Crystal; Space group; Case; Method; Remark; Result
Co5Ir2(11-20) surface; R-3m, no. 166; 6.5 Å thin film; r²SCAN; -; magnetic moment 1.53 μB/atom
GaMnSi(101) surface; I4/mmm, no. 139; 8.7 Å thin film; LDA; -; work function 4.03 eV
AuLuSi(11-20) surface; P-6m2, no. 187; 6.4 Å thin film; r2SCAN+SOC; doubtful: it includes the strain energy of another functional's geometry; surface energy 1.53 J/m2
CoMg2Zn3; R-3m, no. 166; V_Mg^{0} center, 24-atom simulation cell; r²SCAN; -; density of states within about 0.4 eV of the Fermi level 0.465 states/eV per atom
K2MnSe2; Ibam, no. 72; Zn_Mn center, 1-in-6 replacement; r²SCAN; not the ground state; "lattice constant a 7.061 Å; lattice constant b 13.23 Å; lattice constant c 6.497 Å; mean distance from the doped site to its 4 nearest neighbours 2.505 Å; change in volume per atom -0.821 %"
O6Ti2W; P-31m, no. 162; -; PBEsol; -; "elastic constant C13 189.2 GPa; elastic constant C33 321.4 GPa; elastic constant C44 150.3 GPa; largest spin moment on one atom 0.438 μB; Poisson's ratio (Hill average) 0.294; longitudinal speed of sound in a polycrystal 7.841 km/s"
CdCl6CsSc(11-20) surface; P312, no. 149; 10.0 Å thin film; PBEsol; -; surface energy 0.19 J/m2
MgZn6Ga2; Immm; (010) surface, 7.4 Å film; PBEsol; -; theoretical band gap 0.00 eV
Ba4AuPSeS; Pm; -; HSE06; -; volume 35.8 Å³/atom
Cs4H12Ni2PdPt; C2/m, no. 12; -; r²SCAN; -; volume 16.9 Å³/atom
Hf3Se9TeTi2; P3m1, no. 156; V_Se^{0} center (site 1 of 9), 45-atom simulation cell; r2SCAN+D3(BJ); -; density of states within about 0.4 eV of the Fermi level 0.355 states/eV per atom
Co3Ni; R-3m, no. 166; -; HSE06; -; magnetic moment 1.65 μB/atom